Simulation summary

| formula | system | functional | remark | enthalpy relative to the separated reactants at 298 K [kJ/mol] |
|---|---|---|---|---|
| the reactant complex of the gas-phase protolysis RhCl3 + CH3SH → Rh(CH3S)Cl2 + HCl | singlet | PBE0-D3(BJ)//ωB97X-D3(BJ) | not checked against measurements; a ground state's spin is unsure | -153.0 |
| product complex of the gas-phase protolysis Ru(C2H5)Cp(CO)2 + HBr → Ru(C2H5)Br(CO)2 + CpH | singlet | PBE0-D3(BJ)//ωB97X-D3(BJ) | not checked against measurements | -8.8 |
| the product complex of the gas-phase ligand exchange Al(C2H5)3 + SiCl(CH3)3 → Al(C2H5)2Cl + Si(CH2CH3)(CH3)3 | singlet | PBE0-D3(BJ)//ωB97X-D3(BJ) | not checked against measurements | -98.3 |
| encounter complex of Mo(CH<sub>2</sub>CHCHCH<sub>2</sub>)<sub>2</sub> and SiH<sub>2</sub>Cl<sub>2</sub> en route to the oxidative-addition product Mo(CH<sub>2</sub>CHCHCH<sub>2</sub>)<sub>2</sub>(SiH<sub>2</sub>Cl)Cl in the gas phase | triplet | PBE0-D3(BJ)//ωB97X-D3(BJ) | not checked against measurements | -25.9 |
| prereaction complex for the ligand exchange TaH<sub>2</sub>Br<sub>3</sub>(g) + BH<sub>3</sub>(g) → TaH<sub>3</sub>Br<sub>2</sub>(g) + BH<sub>2</sub>Br(g) | singlet | PBE0-D3(BJ)//ωB97X-D3(BJ) | not checked against measurements | -178.6 |
| the reactant complex of the gas-phase protolysis Ir(acac)(cod) + HCOOH → Ir(HCOO)(cod) + Hacac | singlet; Hacac: acetylacetone (enol), acac: acetylacetonate, cod: 1,5-cyclooctadiene | ωB97M-V//ωB97X-D3(BJ) | not checked against measurements | -36.3 |
| gas-phase ligand-exchange intermediate (reactants In(C<sub>2</sub>H<sub>5</sub>)<sub>2</sub>F + Zn(C<sub>2</sub>H<sub>5</sub>)<sub>2</sub>, products In(C<sub>2</sub>H<sub>5</sub>)<sub>3</sub> + Zn(C<sub>2</sub>H<sub>5</sub>)F) | singlet, with both the old and the new bonds | r2SCAN-D4//ωB97X-D3(BJ) | not checked against measurements | -80.7 |
| prereaction complex for the ligand exchange GaF<sub>3</sub>(g) + GeH<sub>4</sub>(g) → GaHF<sub>2</sub>(g) + GeH<sub>3</sub>F(g) | singlet | PW6B95-D3(BJ)//ωB97X-D3(BJ) | not checked against measurements | -32.3 |
| reactant complex of the gas-phase ligand exchange WOF4 + SiH3N(CH3)2 → WO(N(CH3)2)F3 + SiH3F | singlet | ωB97M-V//ωB97X-D3(BJ) | not checked against measurements | -97.6 |
| reactant complex of the gas-phase ligand exchange SiH(CH3)2(N(CH3)2) + AlH3 → SiH2(CH3)(N(CH3)2) + AlH2(CH3) | singlet | PBE0-D3(BJ)//ωB97X-D3(BJ) | not checked against measurements | -125.1 |
| prereaction complex for the ligand exchange RhH<sub>2</sub>Cl(g) + AlH<sub>3</sub>(g) → RhH<sub>3</sub>(g) + AlH<sub>2</sub>Cl(g) | singlet | r2SCAN-D4//ωB97X-D3(BJ) | not checked against measurements | -234.0 |
| an intermediate of the gas-phase ligand exchange WH(O)2Cl + BH3 → WH2(O)2 + BH2Cl | singlet, whose only reacting bonds are the old W-Cl and the new W-H, off the path | ωB97M-V//ωB97X-D3(BJ) | not checked against measurements | -145.0 |
| post-reaction complex for the gas-phase ligand metathesis RuH(O)F<sub>3</sub> + BH<sub>3</sub> → RuH<sub>2</sub>(O)F<sub>2</sub> + BH<sub>2</sub>F | singlet | PW6B95-D3(BJ)//ωB97X-D3(BJ) | not checked against measurements; a species has a lower, rearranged form | -212.9 |
| prereaction complex for the ligand exchange InF<sub>3</sub>(g) + SiH(CH<sub>3</sub>)<sub>3</sub>(g) → InHF<sub>2</sub>(g) + SiF(CH<sub>3</sub>)<sub>3</sub>(g) | singlet | PBE0-D3(BJ)//ωB97X-D3(BJ) | not checked against measurements | -69.6 |
| post-reaction complex for the gas-phase ligand metathesis CoCl<sub>2</sub> + Al(C<sub>2</sub>H<sub>5</sub>)<sub>3</sub> → Co(C<sub>2</sub>H<sub>5</sub>)Cl + Al(C<sub>2</sub>H<sub>5</sub>)<sub>2</sub>Cl | quartet | PBE0-D3(BJ)//ωB97X-D3(BJ) | not checked against measurements | -169.4 |
| encounter complex of CuI and CH<sub>3</sub>OH en route to the oxidative-addition product CuH(CH<sub>3</sub>O)I in the gas phase | singlet | r2SCAN-D4//ωB97X-D3(BJ) | not checked against measurements | -121.2 |
| reactant complex of the gas-phase protolysis TaH(NH2)2Cp2 + NH3 → Ta(NH2)3Cp2 + H2 | singlet | PBE0-D3(BJ)//ωB97X-D3(BJ) | not checked against measurements | -15.4 |
| the reactant complex of the gas-phase reaction Ru(C2H5)Cp(CO)2 + Si(CH3)(OSiH3)3 → Ru(C2H5)(CH3)(CO)2 + Si(OSiH3)3(cyclo[CHCHCHCHCH]) | singlet; second reactant: a molecular model of a methyl; surface modeled: a low-k organosilicate | ωB97M-V//ωB97X-D3(BJ) | not checked against measurements | -24.8 |
| intermediate of the gas-phase ligand exchange Rh(C2H4)2(acac) + SiH3N(CH3)2 → Rh(N(CH3)2)(C2H4)2 + SiH3OC(CH3)(CHC(CH3)(O)) | singlet, with both the old and the new bonds; acac: acetylacetonate | PBE0-D3(BJ)//ωB97X-D3(BJ) | not checked against measurements | 32.0 |
| reactant complex of the gas-phase ligand exchange Cu(acac)2 + SiH(CH3)3 → CuH(acac) + Si(CH3)3(OC(CH3)(CHC(CH3)(O))) | doublet; acac: acetylacetonate | PW6B95-D3(BJ)//ωB97X-D3(BJ) | not checked against measurements | -24.2 |
| encounter complex of Mo(C<sub>6</sub>H<sub>6</sub>)(CO)<sub>2</sub> and Si<sub>2</sub>H<sub>6</sub> en route to the oxidative-addition product Mo(C<sub>6</sub>H<sub>6</sub>)(SiH<sub>3</sub>)<sub>2</sub>(CO)<sub>2</sub> in the gas phase | singlet | r2SCAN-D4//ωB97X-D3(BJ) | not checked against measurements | -138.8 |
| the product complex of the gas-phase protolysis InCl2I + HI → InClI2 + HCl | singlet | PW6B95-D3(BJ)//ωB97X-D3(BJ) | not checked against measurements | -55.1 |
| reactant complex of the gas-phase protolysis Al(CH3CH(CH3)O)(CH3)(OH) + H2O → Al(CH3CH(CH3)O)(OH)2 + CH4 | singlet | PW6B95-D3(BJ)//ωB97X-D3(BJ) | not checked against measurements | -71.0 |
| post-reaction complex for the gas-phase ligand metathesis TiHBr<sub>3</sub> + SiH<sub>4</sub> → TiH<sub>2</sub>Br<sub>2</sub> + SiH<sub>3</sub>Br | singlet | ωB97M-V//ωB97X-D3(BJ) | not checked against measurements | 63.9 |
| the reactant complex of the gas-phase protolysis HfCl4 + PH3 → Hf(PH2)Cl3 + HCl | singlet | PBE0-D3(BJ)//ωB97X-D3(BJ) | not checked against measurements | -45.6 |
| prereaction complex for the ligand exchange HfH<sub>2</sub>I<sub>2</sub>(g) + SiH<sub>4</sub>(g) → HfH<sub>3</sub>I(g) + SiH<sub>3</sub>I(g) | singlet | PW6B95-D3(BJ)//ωB97X-D3(BJ) | not checked against measurements | -44.1 |
| product complex of the gas-phase ligand exchange PtF6 + SiH3N(CH3)2 → Pt(N(CH3)2)F5 + SiH3F | triplet | PBE0-D3(BJ)//ωB97X-D3(BJ) | not checked against measurements; strong spin-orbit coupling is left out | -384.2 |
| product complex of the gas-phase ligand exchange Nb((CH3)3CN)(N(CH3)2)3 + Si2H6 → NbH((CH3)3CN)(N(CH3)2)2 + CH3N(CH3)SiH2SiH3 | singlet | ωB97M-V//ωB97X-D3(BJ) | not checked against measurements | -7.9 |
| prereaction complex for the ligand exchange SiHCl(CH<sub>3</sub>)<sub>2</sub>(g) + AlH<sub>3</sub>(g) → SiH<sub>2</sub>ClCH<sub>3</sub>(g) + AlH<sub>2</sub>(CH<sub>3</sub>)(g) | singlet | ωB97M-V//ωB97X-D3(BJ) | not checked against measurements | -43.1 |
| an intermediate of the gas-phase ligand exchange Nb(CH3)3F2 + Al(CH3)3 → Nb(CH3)4F + Al(CH3)2F | singlet, with both the old and the new bonds | ωB97M-V//ωB97X-D3(BJ) | not checked against measurements | -52.1 |
| post-reaction complex for the gas-phase ligand metathesis TaF<sub>5</sub> + In(CH<sub>3</sub>)<sub>3</sub> → Ta(CH<sub>3</sub>)F<sub>4</sub> + In(CH<sub>3</sub>)<sub>2</sub>F | singlet | ωB97M-V//ωB97X-D3(BJ) | not checked against measurements | -113.0 |
| product complex of the gas-phase ligand exchange Hf(N(CH3)2)3Cp + AlH3 → HfH(N(CH3)2)2Cp + AlH2(N(CH3)2) | singlet | PBE0-D3(BJ)//ωB97X-D3(BJ) | not checked against measurements | -169.1 |